DFT results

We ran DFT (r2SCAN) on ZrNb2O5 (P-1) and found that its crystal density is 5.43 g/cm³, its energy above the convex hull of competing phases is 39 meV atom⁻¹ and its cohesive energy (E_coh) is 7.08 eV/atom. When CoNi2P (I-4) is calculated with r2SCAN+rVV10, the crystal density is 8.08 g/cm³, the energy above the convex hull of competing phases is 36 meV atom⁻¹, the cohesive energy (E_coh) is 4.98 eV/atom and the D(E_F) is 0.35 per eV per atom. When AlPt3O2 (R-3m, #166) is calculated with DFT (r2SCAN), the crystal density is 14.82 g/cm³, the cohesive energy (E_coh) is 5.80 eV/atom and the D(E_F) is 0.651 per eV per atom. We ran DFT (r2SCAN) on RuZnY2O6 (P2_1, #4) and found that its crystal density is 5.79 g/cm³, its energy above the convex hull of competing phases is 65 meV atom⁻¹ and its cohesive energy (E_coh) is 5.89 eV/atom. When MgSc4Si2 (P4/mmm, #123) is calculated with DFT (r2SCAN), the crystal density is 3.05 g/cm³, the energy above the convex hull of competing phases is 190 meV atom⁻¹, the cohesive energy (E_coh) is 4.32 eV/atom and the D(E_F) is 0.52 per eV per atom. We ran r2SCAN+U on NiCu2SiO6 (R3, #146) and found that its crystal density is 5.69 g/cm³ and its energy above the convex hull of competing phases is 150 meV atom⁻¹. When CrNb12O9 (I4mm) is calculated with r2SCANh, the crystal density is 7.41 g/cm³ and the energy above the convex hull of competing phases is 76 meV atom⁻¹. We ran r2SCAN+rVV10 on TiGaAuS4 (C2/m, #12) and found that its crystal density is 4.90 g/cm³, its energy above the convex hull of competing phases is 109 meV atom⁻¹ and its cohesive energy (E_coh) is 4.28 eV/atom. When SrMgIn2O5 (P21/m) is calculated with DFT (r2SCAN), the crystal density is 6.01 g/cm³. We ran DFT (r2SCAN) on BiAu3CaF2 (P4/nmm, #129) and found that its crystal density is 10.77 g/cm³, its energy above the convex hull of competing phases is 292 meV atom⁻¹, its cohesive energy (E_coh) is 3.87 eV/atom and its D(E_F) is 0.24 per eV per atom. We ran DFT (r2SCAN) on MnSr3O4 (Pmmm, #47) and found that its crystal density is 5.20 g/cm³, its energy above the convex hull of competing phases is 5 meV atom⁻¹, its cohesive energy (E_coh) is 5.23 eV/atom and its D(E_F) is 0.05 per eV per atom. We ran DFT (r2SCAN) on Zr7B8N3 (R-3m, #166) and found that its crystal density is 6.50 g/cm³, its energy above the convex hull of competing phases is 5 meV atom⁻¹, its cohesive energy (E_coh) is 7.12 eV/atom and its D(E_F) is 0.13 per eV per atom.